{"compound": "PbCdF₆", "space_group": "R3̄, rhombohedral", "method": "r²SCAN", "magnetic moment [μB/atom]": 0.00}
{"compound": "LiZnTiVN₄", "space_group": "Pc, monoclinic", "method": "r²SCAN", "magnetic moment [μB/atom]": 0.00}
{"compound": "Ta₅Re₄Ni", "space_group": "P4/m, tetragonal", "method": "r²SCAN", "magnetic moment [μB/atom]": 0.00}
{"compound": "LuTiTaO₆", "space_group": "P2₁/c, monoclinic", "method": "HSE06", "magnetic moment [μB/atom]": 0.00}
{"compound": "Cu₉Cd₃SnSb₃S₁₃", "space_group": "R3c, rhombohedral", "method": "HSE06", "magnetic moment [μB/atom]": 0.00}
{"compound": "LiNO₃ (lithium nitrate)", "space_group": "R3̄c, rhombohedral", "method": "r²SCAN", "magnetic moment [μB/atom]": 0.00}
{"compound": "ZnAlP₂N₅", "space_group": "Cm, monoclinic", "method": "r²SCAN", "magnetic moment [μB/atom]": 0.00}
{"compound": "CsAgTe", "space_group": "C2/m, monoclinic", "method": "r2SCAN+rVV10", "magnetic moment [μB/atom]": 0.00}
{"compound": "CrRu(BO3)2", "space_group": "R-3", "method": "r2SCAN+U", "magnetic moment [μB/atom]": 0.20}
{"compound": "Cs₃GaO₃", "space_group": "C2/m, monoclinic", "method": "r2SCAN+U", "magnetic moment [μB/atom]": 0.00}
{"compound": "Rb₄Cu₆O₅", "space_group": "P6̄2c, hexagonal", "method": "r2SCAN+U", "magnetic moment [μB/atom]": 0.00}
{"compound": "LiGaGe₂Si₅As₂", "space_group": "P1, triclinic", "method": "r2SCAN+rVV10", "magnetic moment [μB/atom]": 0.00}